Computed values

At the RPBE level, AuCu3-type YSn3 in Pm-3m (remark: not checked against measurements; the phonons aren't converged) shows a λe-ph of 1.11, a transport lambda from the Eliashberg transport spectral function, 2∫α²_trF(ω)/ω dω of 1.14 and an ωln (log-averaged phonon frequency) of 7.18 meV. At the DFT (r2SCAN) level, L12 TiIr3 in Pm-3m (remark: not checked against measurements) shows a λe-ph of 0.436, a transport lambda from the Eliashberg transport spectral function, 2∫α²_trF(ω)/ω dω of 0.467 and an ωln (log-averaged phonon frequency) of 17.0 meV. According to r²SCAN+SOC, B19 WIr in Pmma (remark: not checked against measurements) has a λe-ph of 0.481, a transport e-ph coupling strength in the a direction, λtr,a of 0.490, a b-axis transport EPC constant of 0.510, a transport electron-phonon coupling constant λtr along c of 0.408 and an ωln (log-averaged phonon frequency) of 16.9 meV. At the RPBE level, cubic Li2PtGa in F-43m, No. 216 (remark: not checked against measurements) shows a λe-ph of 0.431, a transport lambda from the Eliashberg transport spectral function, 2∫α²_trF(ω)/ω dω of 0.439 and an ωln (log-averaged phonon frequency) of 12.0 meV. At the DFT (r2SCAN) level, L12 scandium trialuminide in Pm-3m, No. 221 (remark: not checked against measurements) shows a λe-ph of 0.202, a transport lambda from the Eliashberg transport spectral function, 2∫α²_trF(ω)/ω dω of 0.209 and an ωln (log-averaged phonon frequency) of 29.7 meV. At the RPBE level, CsCl-type ruthenium monosilicide in Pm-3m, No. 221 (remark: not checked against measurements) shows a λe-ph of 0.157, a transport lambda from the Eliashberg transport spectral function, 2∫α²_trF(ω)/ω dω of 0.157 and an ωln (log-averaged phonon frequency) of 18.3 meV. At the DFT (r2SCAN) level, Mg2Cu in Fddd (with a the shortest axis and c the longest) (remark: not checked against measurements) shows a λe-ph of 0.191, a transport e-ph coupling strength in the a direction, λtr,a of 0.185, a b-axis transport EPC constant of 0.189, a transport electron-phonon coupling constant λtr along c of 0.181 and an ωln (log-averaged phonon frequency) of 18.3 meV. At the r²SCAN+SOC level, MgAg2Cd in Fm-3m (remark: not checked against measurements) shows a λe-ph of 0.290, a transport lambda from the Eliashberg transport spectral function, 2∫α²_trF(ω)/ω dω of 0.297 and an ωln (log-averaged phonon frequency) of 9.41 meV.